Calculated properties

revTPSS gives Br1 Cs2 N3 (P4/mbm) a calculated largest gap near EF of 4.322 eV and a calculated energy gap between occupied and unoccupied states of 4.322 eV.